According to DFT-r2SCAN, Ti at the Σ5 (310)[001] symmetric tilt grain boundary in fcc Ir (replacing Ir, 4.28 solute atoms per nm²) has a minimum Ti-Ir internuclear distance of 2.59 angstrom, a Bader charge on the titanium solute of 1.63 e and a normal expansion relative to the clean grain boundary of -0.01 angstrom.